Simulation summary

β-Si3N4(0001) with 6.0 F and 6.0 NH per nm², recoil ejection of H from the surface, kick 50° from the outward normal at a random open azimuth to the H atom, which has 1 H-N bond to the surface and lies 0.45 Å below the highest atom, 1.50 nm² cell at 0 K
functional: r²SCAN
bond length d_H–N to the substrate before the impulse: 1.02 Å
QTAIM charge of the kicked H atom prior to the kick: 0.48 e
pre-recoil average Bader net charge of the nitrogen atoms bonded to it: -1.99 e